Simulation summary

We ran GGA-PBE on NbSbI [No. 156] and found that its density of states N(E) averaged over approximately E_F ± 0.2 eV is 0.874 states/eV per atom and its mean Fermi velocity ⟨v_F⟩ is 3.399 10⁵ m/s.
When TaNb3VN5 [Cm] (-3.6% biaxial strain in the (001) plane, other dimensions held) is calculated with r²SCAN, the density of states N(E) averaged over approximately E_F ± 0.2 eV is 0.105 states/eV per atom, the strain energy per atom is 77.60 meV per atom and the average in-plane normal stress (+ tensile, − compressive) is -35.70 GPa.
When Ni2Hf [No. 227] (at the lattice parameters of HfZn2) is calculated with GGA-PBEsol, the density of states N(E) averaged over approximately E_F ± 0.2 eV is 0.658 states/eV per atom and the maximum local spin moment is 0.000 Bohr magnetons.
We ran GGA-PBEsol on AuCu3-type Ga3Sc and found that its density of states N(E) averaged over approximately E_F ± 0.2 eV is 0.412 states/eV per atom and its mean Fermi velocity ⟨v_F⟩ is 6.875 10⁵ m/s.
When AuPt [No. 187] (ε_[0001] = +1%, uniaxial) is calculated with GGA-PBEsol, the density of states N(E) averaged over approximately E_F ± 0.2 eV is 0.503 states/eV per atom, the mean Fermi velocity ⟨v_F⟩ is 7.346 10⁵ m/s, the strain energy per atom is 1.214 meV per atom and the uniaxial stress (tension positive) is 2.100 GPa.
When ordered CdS0.5Se0.5 [No. 166] (at the lattice parameters of Hg2SSe) is calculated with WC (remark: doubtful), the density of states N(E) averaged over approximately E_F ± 0.2 eV is 0.119 states/eV per atom.
We ran r2SCAN+SOC on Al4TiLa [No. 191] (+4.5% uniaxial deformation along [11-20], cell otherwise fixed) and found that its density of states N(E) averaged over approximately E_F ± 0.2 eV is 0.654 states/eV per atom, its strain energy per atom is 19.91 meV per atom and its uniaxial stress (tension positive) is 6.641 GPa.
We ran GGA-PBEsol on AgCuIn [P3m1] and found that its density of states N(E) averaged over approximately E_F ± 0.2 eV is 0.315 states/eV per atom.